Computed values

According to r2SCAN+rVV10, a freestanding Hf0.5Zr0.5O2 membrane with (111) faces and 3 cation layers, derived from the centrosymmetric Pbcn polymorph (4.9 x 5.7 x 5.2 Å reference cell for hkl, interleaved Hf and Zr planes, uncovered surfaces) (remark: not checked against measurements; it may have no barrier to the lower form; only metastable) has a surface stress along the 7.18 Å cell edge (tensile positive) of 1.73 N/m, a tension-positive surface stress at right angles to the cell's 7.18 Å side of 1.55 N/m and an absolute shear surface stress along the 7.18 Å lattice vector of 0.59 N/m.